Ni2PBr (P-4m2)
functional: PET-OMat-S (machine-learned potential)
remark: without LO-TO splitting
top optical phonon: 460 cm-1

Na3LiS4 (P-6m2), -1% uniaxial strain along [0001]
functional: DFT-PBEsol
remark: without LO-TO splitting
top optical phonon: 468 cm-1